O12P3RbTh2 [#15] by r2SCAN meta-GGA (remark: has imaginary modes; without LO-TO splitting) => top zone-centre optical mode 1142 1/cm